{"compound": "amorphous InGaZnO4 of low density (4.75 g/cm³)", "system": "In atom (neighbours O at 2.04, 2.09, 2.13, 2.19 and 2.22 Å; nearest metal Ga at 2.95 Å; 4.76 Å from the defect) at an O vacancy (charge +1; the missing O was bonded to 3 In; nearest metals In at 2.2 Å, In at 2.3 Å, In at 3.0 Å, Zn at 3.2 Å and In at 3.7 Å)", "method": "LAK on r2SCAN geometries", "remark": "a learned potential made the glass; this form is never the stable one in HSE06", "s-like net spin within the atom's PAW radius [electrons]": 0.006, "on-site p spin magnetisation within the PAW radius [electrons]": 0.002, "local d spin magnetization in the PAW sphere [electrons]": 0.000}